* C40 CrSi2, scandium on the chromium site, 1 of 9 replaced: DFT-r2SCAN a-axis lattice constant 4.452 angstrom, cell length c 6.325 angstrom, average bond length at the dopant site (10 nearest neighbors) 2.589 angstrom, per-atom volume change ΔV/V0 4.101 %